Computed values

Compound; System; Method; Remark; Arithmetic mean of the Cl-C ICOHP over added Cl atoms bonded to 1 C [eV]; ICOBI_avg (Cl–C) for added Cl with 1 Cl–C bonds
diamond(111), with one H on each top C atom, after replacing 18.3 H per nm² by Cl; 0.88 nm² cell; r2SCAN+rVV10; "a rebuilt layer, which a real surface needn't reach; from a provisional projection"; -7.21; 0.91